Within r²SCAN+rVV10, orthorhombic In3PTe2Se (Pmn2_1, No. 31) is found to have a density of 5.41 g/cm³, a cohesive energy of 3.18 eV/atom and a states at Fermi level of 0.005 per eV per atom.

Within DFT (r2SCAN), the (100) surface of rock-salt ZrS (Fm-3m) is found to have a surface energy of 0.23 J/m2.